Simulation summary

crystal, symmetry, theory, per-atom electron population of the occupied Bi(6p) states, mean energy of the filled bismuth 6p states measured from the valence band edge [eV], per-atom electron population of the occupied Ti(3d) states, mean energy of the filled titanium 3d states measured from the valence band edge [eV], per-atom electron population of the occupied O(2p) states, mean energy of the filled oxygen 2p states measured from the valence band edge [eV]
LaBi7Ti6O24, P1, DFT-r2SCAN, 1.3, -3.64, 2.0, -3.19, 4.9, -2.47